DFT results

With PBEsol on HSE06 geometries, we obtain for Ti on Hf's site in HfO2 (Pca21) (charge -1, spin 1/2, about C1 symmetry, nucleus: Ti with 7 O at 2.03 to 2.39 Å, part of the defect and with the most spin) (remark: the electron may be partly the host's own) a ∫(ρ↑ − ρ↓) dV over the atom's Voronoi cell of 0.847 electrons.